Calculated properties

[r2SCAN] LaY2Cd in P4/mmm: mass per unit volume = 5.751 g/cm^3, average nearest-neighbor distance = 3.342 Å, lattice constant a = 3.675 Å, c-axis length = 9.174 Å, ⟨dNN⟩ (Cd site, 12-fold coordination) = 3.379 Å